Computed values

Al$_{2}$As$_{2}$B$_{2}$NP in P1, #1 was studied in MS1, where its directional harmonic mean hole mass ⟨1/m$_{h}$*⟩⁻¹ equals 0.317 m_0 and its ΔE$_{mix}$ vs. C2 B$_{2}$Al$_{2}$NP$_{3}$ and C2 B$_{2}$Al$_{2}$NAs$_{3}$ equals -9.467 meV atom⁻¹.